First-principles data

Calculations on the (100) surface of LaPdZn2Si in Imm2 (8.5 Å film) with DFT (PBEsol) yield a work function of 3.46 eV.